We ran r²SCAN+rVV10 on Ag5NaCl8 (I-4, tetragonal) and found that its mean Bader charge on sodium atoms is 0.88 e, its mean Bader charge on silver atoms is 0.72 e and its mean Bader charge on chlorine atoms is -0.56 e.
We ran DFT (r2SCAN) on Ca3Mn3N5 (P-1) and found that its mean Bader charge on calcium atoms is 1.45 e, its mean Bader charge on manganese atoms is 1.25 e and its mean Bader charge on nitrogen atoms is -1.62 e.
When Zn4RhNiLa2 (Amm2, orthorhombic) is calculated with DFT (r2SCAN), the mean Bader charge on lanthanum atoms is 1.36 e, the mean Bader charge on nickel atoms is -0.71 e, the mean Bader charge on rhodium atoms is -1.09 e and the mean Bader charge on zinc atoms is -0.23 e.
When MgLa2O4 (I4/mmm, tetragonal) is calculated with DFT (r2SCAN), the mean Bader charge on lanthanum atoms is 2.09 e, the mean Bader charge on magnesium atoms is 1.74 e and the mean Bader charge on oxygen atoms is -1.48 e.
We ran DFT (r2SCAN) on Be2ZnTe3 (Cc, monoclinic) and found that its mean Bader charge on zinc atoms is 0.58 e, its mean Bader charge on beryllium atoms is 1.55 e and its mean Bader charge on tellurium atoms is -1.23 e.
When CuPdLa (P-6m2, hexagonal) is calculated with DFT (r2SCAN), the mean Bader charge on lanthanum atoms is 1.54 e, the mean Bader charge on palladium atoms is -1.07 e and the mean Bader charge on copper atoms is -0.47 e.
We ran DFT (r2SCAN) on V2CrNi (P4/mmm) and found that its mean Bader charge on vanadium atoms is 0.71 e, its mean Bader charge on chromium atoms is -0.40 e and its mean Bader charge on nickel atoms is -1.03 e.
When InCs3S3 (C2/m, monoclinic) is calculated with r²SCAN+rVV10, the mean Bader charge on cesium atoms is 0.79 e, the mean Bader charge on indium atoms is 1.25 e and the mean Bader charge on sulfur atoms is -1.21 e.
We ran r²SCAN+rVV10 on C17H18O3S (P-1, triclinic) and found that its mean Bader charge on carbon atoms is 0.04 e, its mean Bader charge on hydrogen atoms is 0.10 e, its mean Bader charge on oxygen atoms is -1.22 e and its mean Bader charge on sulfur atoms is 1.32 e.
We ran r²SCAN+rVV10 on C7H18Br2N4OPdS (P-1, triclinic) and found that its mean Bader charge on nitrogen atoms is -1.12 e, its mean Bader charge on hydrogen atoms is 0.14 e, its mean Bader charge on palladium atoms is 0.45 e, its mean Bader charge on carbon atoms is 0.39 e, its mean Bader charge on oxygen atoms is -1.35 e and its mean Bader charge on sulfur atoms is 1.29 e.
We ran r²SCAN+rVV10 on Bi3Ba8AsBr4 (R-3m, rhombohedral) and found that its mean Bader charge on barium atoms is 1.35 e, its mean Bader charge on bismuth atoms is -1.79 e, its mean Bader charge on arsenic atoms is -1.90 e and its mean Bader charge on bromine atoms is -0.88 e.
When C36H16N4O2 (P-1, triclinic) is calculated with r²SCAN+rVV10, the mean Bader charge on carbon atoms is 0.18 e, the mean Bader charge on hydrogen atoms is 0.08 e, the mean Bader charge on oxygen atoms is -1.20 e and the mean Bader charge on nitrogen atoms is -1.29 e.
When C5H17N2NaO11P2 (P-1, triclinic) is calculated with r²SCAN+rVV10, the mean Bader charge on sodium atoms is 0.90 e, the mean Bader charge on carbon atoms is 0.27 e, the mean Bader charge on phosphorus atoms is 3.62 e, the mean Bader charge on oxygen atoms is -1.40 e, the mean Bader charge on nitrogen atoms is -1.36 e and the mean Bader charge on hydrogen atoms is 0.50 e.
We ran r²SCAN+U on NpIn2PbBr8 (P2/m, monoclinic) and found that its mean Bader charge on lead atoms is 1.23 e, its mean Bader charge on indium atoms is 0.78 e, its mean Bader charge on neptunium atoms is 2.15 e and its mean Bader charge on bromine atoms is -0.62 e.
When KRb4CsSb2 (P-6m2, hexagonal) is calculated with r²SCAN+rVV10, the mean Bader charge on cesium atoms is 0.60 e, the mean Bader charge on rubidium atoms is 0.68 e, the mean Bader charge on potassium atoms is 0.71 e and the mean Bader charge on antimony atoms is -2.01 e.
When Fe3MoZr2 (R-3m, rhombohedral) is calculated with DFT (r2SCAN), the mean Bader charge on zirconium atoms is 1.29 e, the mean Bader charge on molybdenum atoms is -0.78 e and the mean Bader charge on iron atoms is -0.60 e.